Computed values

crystal  symmetry  functional  remark  result  experiment
Sr4LaCo5O15  C2, No. 5  r2SCAN+U  -  calculated VBM–CBM gap 0.0 eV  -
AgCuHgSnS4  I-4, No. 82  r2SCAN meta-GGA  -  average net Bader charge per Ag atom 0.42 e; average net Bader charge per Cu atom 0.56 e; average net Bader charge per Hg atom 0.59 e; average net Bader charge per Sn atom 1.54 e; average net Bader charge per S atom -0.78 e  -
TlCoCl3  P6_3/mmc, No. 194  r2SCAN+U  -  average electron effective mass 37.00 m0  -
RbCd(NO2)3  R3, No. 146  r2SCAN meta-GGA  -  ∂E_g/∂p -46.3 meV/GPa; calculated hydrostatic deformation potential of the gap (dE_g/dlnV) 1.66 eV; calculated derivative of the smallest direct gap with respect to ln V 1.64 eV; bulk modulus 35.8 GPa  -
Tl3Fe2S4  Pnma, No. 62  r2SCAN meta-GGA  -  energy separation to the next valence band of the same spin 0.00 eV  -
InGa7O12  P-1  r2SCAN shifted to the HSE06 gap  -  refractive index at 589 nm for light polarized at 37° to b 1.89; n(589 nm) at 33° from the a axis 1.90; refractive index (589 nm, 43° from c) 1.92  -
Rb4Cd3Br10  I4/mmm  r2SCAN+rVV10  -  average net Bader charge per Rb atom 0.88 e; average net Bader charge per Cd atom 1.09 e; average net Bader charge per Br atom -0.68 e  -
Tl3PrY2Te6  C2/m, No. 12  r2SCAN+rVV10  4f levels left out  energy above the ground-state hull 3 meV per atom; theoretical density 6.74 g/cm3; SOC-corrected formation energy -1.208 eV atom⁻¹  -
Rb(H2SeO3)(HSeO3)  P212121  r2SCAN meta-GGA  -  calculated VBM–CBM gap 4.6 eV  optical gap 4.84 eV (single crystal, 293 K, optical absorption edge)
MnPd4Ag  C2/m  r2SCAN meta-GGA  -  average net Bader charge per Mn atom 0.96 e; average net Bader charge per Pd atom -0.24 e; average net Bader charge per Ag atom 0.00 e  -
U2ReSi3  P6_3/mmc, No. 194  r2SCAN meta-GGA  -  volume-normalised absorption cross-section of a small spherical particle in water over 400–700 nm 11 μm²/μm³; volume-normalised absorption cross-section of a small spherical particle in water over 700–1350 nm 3.5 μm²/μm³  -
Ag5I4Cl  R3m  HSE06 hybrid DFT  -  calculated VBM–CBM gap 2.2 eV  -